Calculated properties

Task: estimate the r2SCAN result for lonsdaleite Ge.
Answer: enthalpy of formation 0.02 eV per atom